Calculated properties

Task: estimate the r2SCANh result for tetragonal ZnGeTe2 (I-42d) (remark: without LO-TO splitting).
Answer: ω_max(Γ) 165 cm^-1